{"formula": "amorphous In-Ga-Zn oxide (In:Ga:Zn = 1:3:2)", "case": "O atom (neighbours Ga at 1.86 Å (which has 3 O), Ga at 1.91 Å (4 O), In at 2.11 Å (5 O); 2.32 Å from the defect) at an O vacancy (charge +1; the missing O was bonded to 1 In, 1 Ga and 1 Zn; nearest metals Ga at 1.7 Å, Zn at 2.0 Å, In at 2.5 Å, Ga at 3.1 Å and In at 3.5 Å)", "xc": "r2SCAN", "remark": "not checked against measurements; a learned potential made the glass; this form is never the stable one in HSE06", "Fermi contact coupling A_iso of ¹⁷O [MHz]": -68.7, "¹⁷O hyperfine tensor eigenvalue closest to zero [MHz]": -59.1, "principal value of A(¹⁷O) with the second-largest magnitude [MHz]": -59.6, "¹⁷O hyperfine principal value (largest in magnitude) [MHz]": -87.4}
{"formula": "amorphous In-Ga oxide (In:Ga = 1:2)", "case": "O atom (neighbours Ga at 1.90 Å (which has 4 O), Ga at 2.06 Å (5 O), Ga at 2.09 Å (5 O), In at 2.32 Å (6 O); 2.08 Å from the defect) at an O vacancy holding one H (charge +1; as H on metal; the missing O was bonded to 1 In and 3 Ga; nearest metals Ga at 2.1 Å, Ga at 2.1 Å, In at 2.2 Å, Ga at 2.4 Å and Ga at 3.2 Å)", "xc": "HSE06 on r2SCAN geometries", "remark": "such values missed their lab check; a learned potential made the glass", "¹⁷O quadrupolar coupling constant C_Q [MHz]": 3.30, "quadrupolar asymmetry parameter η_Q": 0.30}
{"formula": "a free-standing (111) film of 5 cation layers cut from polar orthorhombic (Pca21) Hf0.5Zr0.5O2", "case": "polar axis c, Hf and Zr in alternate planes, at +1.5% biaxial strain, bare", "xc": "r2SCAN+rVV10", "remark": "not checked against measurements", "mean nearest-neighbor cation–anion distance in cation layer 1 from the polarization's positive face [Å]": 2.108, "mean nearest-neighbor cation–anion distance in cation layer 2 from the polarization's positive face [Å]": 2.135, "mean nearest-neighbor cation–anion distance in cation layer 3 from the polarization's positive face [Å]": 2.135, "mean nearest-neighbor cation–anion distance in cation layer 4 from the polarization's positive face [Å]": 2.139, "mean nearest-neighbor cation–anion distance in cation layer 5 from the polarization's positive face [Å]": 2.124}
{"formula": "β-Ga2O3 (C2/m) with W on 4.17% of the Ga sites (1.6×10²¹ cm⁻³)", "case": "periodic array of neutral dopants, site beside 6 O, at the undoped r2SCAN lattice, site symmetry m, no spin-orbit coupling", "xc": "TASK on r2SCAN geometries", "remark": "not checked against measurements", "theoretical mean energy of the second-lowest majority-spin impurity band in the gap (above the valence band edge) [eV]": 3.91, "theoretical bottom of the second-lowest majority-spin impurity band in the gap (above the valence band edge) [eV]": 3.85, "theoretical top of the second-lowest majority-spin impurity band in the gap (above the valence band edge) [eV]": 3.95, "filling of the second-lowest majority-spin impurity band in the gap [%]": 100, "share on W of the second-lowest majority-spin impurity band in the gap [%]": 78, "fraction of the second-lowest majority-spin in-gap impurity band localized on the neighbors of W [%]": 14}
{"formula": "cleavage of the Ge–Ge bond in the Ge cluster model GeH2(GeH3)-GeH3 by aqueous HF2⁻", "case": "3 more waters included explicitly, 1 mol dm⁻³ etchant, proceeds directly with no adduct", "xc": "LC-ωPBE-D3(BJ)/SMD//B3LYP-D4", "remark": "this method missed its lab check", "free energy of the pre-reaction complex with respect to the isolated reactants at 25 °C [kJ/mol]": 28.2, "Gibbs energy of the transition state relative to the separated reactants (Ge-F forms, Ge-Ge breaks and H transfer, 25 °C) [kJ/mol]": 162.8, "free energy of the product complex with respect to the isolated reactants at 25 °C [kJ/mol]": 43.5}
{"formula": "gas-phase dissociative electron attachment e⁻ + BCl2(OMe) → BCl(OMe)⁻ + Cl", "xc": "B2GP-PLYP-D3(BJ)//ωB97X-D3(BJ)", "remark": "not checked against measurements", "thermochemical threshold at 0 K [eV]": 4.27}
{"formula": "gaseous SnCl2", "case": "name: tin dichloride", "xc": "ωB97X-D3(BJ)", "harmonic frequency 1 of 3 (lowest to highest) [1/cm]": 127, "harmonic frequency 2 of 3 (lowest to highest) [1/cm]": 356, "harmonic frequency 3 of 3 (lowest to highest) [1/cm]": 374}
{"formula": "gas-phase TS for WCl5 + SiH(OSiH3)3 → W(Si(OSiH3)3)Cl4 + HCl", "case": "doublet path; second reactant: a molecular model of a hydride; surface modeled: silica", "xc": "ωB97X-D3(BJ)", "remark": "another of the model's groups binds in the highest saddle, which may lie too low", "distance between the W and Cl atoms of the bond being broken [Å]": 2.82, "Mayer bond order (MBO) of the W–Cl bond being broken": 0.39, "distance between the H and Si atoms of the bond being broken [Å]": 2.05, "Mayer bond order (MBO) of the H–Si bond being broken": 0.13, "interatomic distance R(W-Si) of the incipient bond [Å]": 2.58, "W–Si Mayer bond order (forming bond)": 0.77}
{"formula": "amorphous mixed oxide of indium, gallium and zinc in the atomic proportions 1:1:4", "case": "O atom (bonded to 1 In, 2 Ga and 1 Zn; 3.01 Å from the defect) at an O vacancy holding one H (charge +1; as H on metal; the missing O was bonded to 1 Ga and 3 Zn; nearest metals Ga at 1.7 Å, Zn at 1.9 Å, Zn at 2.5 Å, Zn at 2.6 Å and Zn at 3.2 Å)", "xc": "LAK on r2SCAN geometries", "remark": "such values missed their lab check; a learned potential made the glass; includes a lasting rearrangement of the glass", "¹⁷O quadrupolar coupling constant C_Q [MHz]": 1.32}
{"formula": "amorphous SiOₓ (x = 1.75) containing one interstitial Li atom", "case": "charge state +1, E_F at midgap, averaged over the lowest-energy site of each cell", "xc": "HSE06 on r2SCAN geometries", "remark": "not checked against measurements; the glass is a bond-switching model", "dissolution energy with respect to a free Li atom [eV]": -2.63}
{"formula": "gaseous Si(CF3)F⁻", "case": "doublet, anion of: fluoro(trifluoromethyl)silicon", "xc": "ωB97X-D3(BJ)", "zero-point energy [eV]": 0.415, "harmonic frequency of the softest vibrational mode [1/cm]": 68, "largest harmonic wavenumber [1/cm]": 1150}
{"formula": "reaction of Ru(OH)* with H* forming Ru* and H2O* on Ru(10-15)", "xc": "r2SCAN+rVV10//rev-vdW-DF2", "remark": "the same calculation in rev-vdW-DF2 missed its lab check; the saddle is only one stage's, and another may be higher; DFT didn't follow the whole path", "activation energy relative to the separately adsorbed reactants [eV]": 1.58}
{"formula": "surface-bound CH3Br on (001)-oriented, Mo/N-terminated beta-phase Mo2N", "xc": "optB88-vdW//rev-vdW-DF2", "remark": "the same calculation in rev-vdW-DF2 missed its lab check", "adsorption energy (negative values indicate binding) [eV]": -0.90, "reaction energy to form it from the gases CH4, HBr and H2 [eV]": -0.17}
{"formula": "bare, unpassivated (110) NiAl", "case": "Cl atom (in Cl3MoO; bonded to Mo, and to Al of the surface; Cl-Mo 2.52 Å, Cl-surface Al 2.44 Å) of reacted MoOCl4 (split into Cl3MoO (on Al and Ni) and Cl (on Al and Ni)), adsorbate coverage of 1.08 per nm²", "xc": "r2SCAN on r2SCAN+rVV10 geometries", "remark": "other products may be lower", "ground-state Bader charge of Cl [e]": -0.73, "net Bader charge of the core-ionized chlorine atom, core-hole charge included [e]": -0.09, "Bader electrons gained by the adsorbate upon core-hole creation (overestimates the charge transfer)": 0.61}
{"formula": "amorphous mixed oxide of indium, gallium and zinc in the atomic proportions 2:2:1", "case": "Zn atom (bonded to 4 O and 1 H; to 4 O without the defect; 1.81 Å from the defect) at interstitial H (charge -1; as H on metal; nearest metals Ga at 1.7 Å, Zn at 1.8 Å, Zn at 2.7 Å, Ga at 3.0 Å and Ga at 3.1 Å)", "xc": "r2SCAN", "remark": "such values missed their lab check; a learned potential made the glass; usually not the lowest form at this charge", "C_Q(⁶⁷Zn) [MHz]": 10.7, "quadrupolar asymmetry parameter η_Q": 0.33}
{"formula": "Cl-terminated Si(001)-(2×1)", "case": "reaction Ge2H6(g) + Cl* → GeH3* + GeH3Cl(g) (exchange with a surface group; the two bonds swap partners) at a surface Ge atom next to Si, in-plane supercell area 2.36 nm²", "xc": "transition-state theory on HSE06-D3(BJ)//r2SCAN+rVV10", "remark": "not checked against measurements; a lower path may exist", "log10 of the rate coefficient in s⁻¹ for crossing the barrier out of the adsorbed state at 800 °C": 1.7}
{"formula": "the reaction BHN(C(CH3)(NCH3))(CH3)* → BN(C(CH3)(NCH3))(CH3)* + H* on Ir(111)", "xc": "rev-vdW-DF2", "d(B–H) at the transition state for the bond being cleaved [Å]": 1.61, "modulus of the imaginary harmonic frequency of the transition structure on a rigid slab [1/cm]": 257, "Bader charge on the adsorbate in the transition state (net) [e]": 0.02, "ZPE(TS) − ZPE(reactant state) [eV]": -0.03}
{"formula": "W segregated to the coincidence interface between Ru(0001) and Si-terminated 3C-SiC(111)", "case": "most compressed Ru site, solute density 1/0.76 nm⁻², coincidence cell 4:3, twist 30°, ε(SiC) = 1.4%, 1.4%", "xc": "r2SCAN", "remark": "not checked against measurements; an idealized interface, with no sites tried inside the SiC", "segregation energy ΔE_seg from a bulk Ru substitutional site (negative if bound) [eV]": -0.03}
{"formula": "SiHMe3 adsorbed on hydroxylated anatase TiO2(001), with 4.7 terminal OH per nm²", "case": "non-dissociative adsorption, θ = 0.78 nm⁻²", "xc": "rev-vdW-DF2//r2SCAN+rVV10", "remark": "not checked against measurements; the real surface's reconstruction is left out", "E_ads (negative for stable adsorption) [eV]": -0.39}
{"formula": "CH2OH_ads → CHOH_ads + H_ads on silicon-terminated tetragonal MoSi2(112)", "xc": "r2SCAN+rVV10//rev-vdW-DF2", "remark": "the same calculation in rev-vdW-DF2 missed its lab check; the barrier may be too low, as DFT didn't follow the whole path", "transition-state energy relative to the adsorbed reactant [eV]": 1.45}
{"formula": "V_O in amorphous In-Ga-Zn-O (In:Ga:Zn = 1:1:2 at. ratio)", "case": "mean for O sites with a first coordination shell of 1 In, 2 Ga and 1 Zn", "xc": "r2SCAN", "remark": "a learned potential made the glass; not checked against measurements", "energy referenced to the average over O sites, charge +2 [eV]": 0.33}
{"formula": "InGaZnO4 in the amorphous phase", "case": "O atom (bonded to 2 Ga and 1 Zn at 1.80 to 1.92 Å), melt-quench model no. 1, without defects", "xc": "r2SCAN with semicore states", "remark": "such values missed their lab check; a learned potential made the glass", "¹⁷O quadrupolar coupling constant C_Q [MHz]": 3.75}
{"formula": "adlayer of OH on the Al termination of Al3Ta(110)", "case": "slab cell with a surface area of 1.4 nm²", "xc": "rev-vdW-DF2", "remark": "not checked against measurements; the surface itself rearranges; at best metastable in rev-vdW-DF2", "E_f per adsorbate at 20.1 nm⁻² (average, referenced to H2O(g) and H2(g)) [eV]": -1.14}
{"formula": "low quartz (silicon dioxide)", "case": "Si-site Cr (CrSi), charge -1, spin 3/2, about C2 symmetry, nucleus: Cr with 4 O at 1.83 to 1.85 Å, part of the defect and with the most spin", "xc": "r2SCAN on HSE06 geometries", "remark": "not checked against measurements", "⁵³Cr quadrupole coupling constant [MHz]": 32.7}
{"formula": "H segregated at the Σ7 (321)[-111] symmetric tilt grain boundary in fcc Rh", "case": "0.81 nm² per solute atom", "xc": "r2SCAN", "remark": "not checked against measurements; the host has moments that may be an artifact", "surface segregation energy from an interstitial site in bulk Rh, solute at its most stable site on either fracture surface (negative if bound) [eV]": -0.92}
{"formula": "*CH2NH → *CHNH + *H over Mo(111)", "xc": "optB88-vdW//rev-vdW-DF2", "remark": "the same calculation in rev-vdW-DF2 missed its lab check", "transition-state energy relative to the adsorbed reactant [eV]": 0.61, "apparent activation energy relative to the gas-phase reactant [eV]": -1.72}
{"formula": "the gas-phase dissociative electron attachment e⁻ + GeH2Me2 → GeH2Me⁻ + CH3", "xc": "CCSD(T)//ωB97X-D3(BJ)", "remark": "not checked against measurements", "thermochemical threshold at 0 K [eV]": 1.98}
{"formula": "bare Si(100) slab with buckled Si–Si dimers in p(2×2) periodicity", "case": "reaction Si2H6 → SiH3* + SiH3*, in-plane cell area 1.18 nm²", "xc": "optB88-vdW//r2SCAN+rVV10", "remark": "r2SCAN+rVV10 missed its lab check on barriers; a lower path may exist; an approximate top, which may be no true saddle", "E_TS − E_IS, with the adsorbed state as initial state (IS) [eV]": 0.78, "E_TS − E(separated reactants) [eV]": 0.10}
{"formula": "N(CH3)2* dissociation into CH3NCH2* + H* on ScSi(010) (Sc/Si termination, c < a < b setting)", "xc": "harmonic transition-state theory on r2SCAN+rVV10//rev-vdW-DF2", "remark": "the same calculation in rev-vdW-DF2 missed its lab check on barriers", "log10 of the rate constant of the forward reaction in s⁻¹ at 200 °C": 3.2, "log10 of the rate constant of the forward reaction in s⁻¹ at 300 °C": 4.9, "log10 of the rate constant of the forward reaction in s⁻¹ at 400 °C": 6.1}
{"formula": "an N dangling bond (backed by two Si) near the interface of Si3N4 on Si(001)", "case": "0.0 Å into the Si from interface 2, total charge +1, reaction: among the atoms of N-H + H in a bond of the channel, a step that breaks Si-H and Si-H and forms Si-Si and N-H", "xc": "r2SCAN + transition-state theory with a kT/h prefactor", "remark": "one path at one site in one model; a more direct path may be much lower; the reactants have a lower arrangement; the same calculation in HSE06 missed its lab check", "log10 of the zero-point-energy-corrected forward reaction frequency in Hz (s⁻¹) at 125 °C": 7.8, "log10 of the zero-point-energy-corrected forward reaction frequency in Hz (s⁻¹) at 400 °C": 10.1}
{"formula": "free-standing (100) slab of tetragonal (P42/nmc) ZrO2 with 3 cation layers", "case": "clean slab, indexed to a 3.6 × 3.6 × 5.2 Å bulk cell", "xc": "r2SCAN+rVV10", "remark": "not checked against measurements; the film left that phase as it relaxed, and what it became depends on the search", "mean M–(μ_2-O) bond distance on the face with the higher vacuum energy level [Å]": 1.97, "⟨q_Bader⟩ of O bound to 2 cations at the higher-E_vac surface [e]": -1.24, "mean M–(μ_3-O) bond distance on the face with the higher vacuum energy level [Å]": 2.14, "⟨q_Bader⟩ of O bound to 3 cations at the higher-E_vac surface [e]": -1.34}
{"formula": "ruthenium aluminide", "sg": "Pm-3m", "case": "substitutional Pd on the Ru site at the [001](110) unstable stacking fault", "xc": "r2SCAN", "remark": "this method probably overstates the magnetism", "palladium Bader net charge at the nearest site to the fault plane [e]": -1.39, "d_NN(Pd), site closest to fault plane [Å]": 2.457, "Bader charge of Pd far from the fault [e]": -1.57, "shortest bond length of Pd in the bulk-like region away from the fault [Å]": 2.625}